First-principles data

* a-HfO$_2$/ML-WSe$_2$, O dangling bond (backed by one Hf) with Cl in place of the O (charge 0; 1.2 Å into the amorphous HfO2 from the interface; nearest its centre are Cl at 0.0 Å, Hf at 2.4 Å and O at 3.0 Å) in a stack: PBEsol on HSE06+D3(BJ) geometries (remark: atoms' shifts narrowly missed their lab check; one small model of the interface) mean defect-induced chemical shift of the oxygen 1s binding energy (initial state, 2 atoms, lower-valued of 2 environments at 3.4 Å from the defect centre) 0.03 eV, initial-state O 1s core-electron binding energy shift (ΔCEBE) induced by the defect on one atom lying 3.4 Å from its centre, the higher in value of 2 classes at that radius 0.08 eV, O 1s ΔBE due to the defect (initial state, single atom, r = 3.5 Å from the defect centre) -0.04 eV, Se 3d ΔBE due to the defect (initial state, single atom, r = 3.7 Å from the defect centre) -0.04 eV, Hf 4f ΔBE due to the defect (initial state, single atom, r = 3.7 Å from the defect centre) -0.04 eV, Hf 4f ΔBE due to the defect (initial state, single atom, r = 3.8 Å from the defect centre) 0.00 eV
* amorphous Al$_2$O$_3$ film on amorphous In$_3$GaZn$_2$O$_8$, O vacancy (charge 0; 6.8 Å into the amorphous In3GaZn2O8 from the interface; nearest its centre are O at 1.5 Å, Zn at 1.6 Å and Zn at 2.0 Å) in a stack: PBEsol on HSE06 geometries (remark: atoms' shifts narrowly missed their lab check; one small model of the interface; includes a wider rearrangement of the stack; atoms move off their sites) O 1s ΔBE due to the defect (initial state, single atom, r = 1.5 Å from the defect centre) -0.41 eV, Zn 2p ΔBE due to the defect (initial state, single atom, r = 1.6 Å from the defect centre) 0.39 eV, Zn 2p ΔBE due to the defect (initial state, single atom, r = 2.0 Å from the defect centre) 0.34 eV, O 1s ΔBE due to the defect (initial state, single atom, r = 2.5 Å from the defect centre) 0.00 eV, Ga 2p ΔBE due to the defect (initial state, single atom, r = 2.6 Å from the defect centre) -0.49 eV, Zn 2p ΔBE due to the defect (initial state, single atom, r = 2.6 Å from the defect centre) -0.02 eV